{"compound": "rhombohedral Hf₇Nb₁₂Mo₂W₇C₂₁", "space_group": "#146", "system": "far configuration", "method": "DFT (r2SCAN)", "remark": "doubtful: the cells may differ in a second way, such as a distortion that only some of them made, so their differences needn't come from the stated change", "energy change ΔE on forming the pair from isolated defects [eV]": 0.933}
{"compound": "Mo6S7Br", "space_group": "R-3", "system": "far pair", "method": "DFT (LDA)", "remark": "doubtful: it includes the strain energy of another functional's geometry", "energy change ΔE on forming the pair from isolated defects [eV]": -0.020}